Simulation summary

L12 Mn3Ge in Pm-3m, +2.4% uniaxial strain along [001], other dimensions held
functional: r²SCAN
magnetic moment per atom: 2.37 μB per atom
experiment: unstrained Mn3Ge (D0_22, I4/mmm): saturation moment per atom 0.23 μB (298 K, composition Mn3.4Ge)